DFT results

Within r²SCAN+rVV10, the etch step (*Ge)2GeCl2 + Cl2(g) → (*Ge)GeCl3 + *GeCl (Cl2 breaking the Ge-Ge back bond; once the site has reacted with 1 Cl2) on Ge(100) 2×1 with both atoms of every dimer bearing one Cl (1.28 nm² supercell) (remark: includes the strain of a crowded layer) is found to have a length of the new Ge-Cl bond in the product (shorter of two) of 2.16 Å and a length of the new Ge-Cl bond in the product (longer of two) of 2.23 Å.
The etch step (*Ge)2(*SiH)GeH + HCl(g) → (*Ge)(*SiH)GeHCl + *GeH (HCl breaking the Ge-Ge back bond) on (100)-(2×1) Si0.5Ge0.5 with one H on each dimer atom (1.22 nm² supercell) was studied in r²SCAN+rVV10 (remark: one random arrangement of the alloy), where its Ge-Cl distance of the newly formed bond in the product equals 2.19 angstrom and its Ge-H distance of the newly formed bond in the product equals 1.53 angstrom.